rev-vdW-DF2 run on Ga_Rh defect 2.3 Å beneath the Al/Rh-terminated (110) surface of RhAl (remark: this method missed its lab check on pure metals) finished: reaction energy of Ga-for-Rh substitution by GaH3 gas, with 3/2 H2(g) and solid Rh as by-products = 0.71 eV, segregation energy relative to the equivalent site 4.3 Å below the surface (negative if this site is favored) = -0.81 eV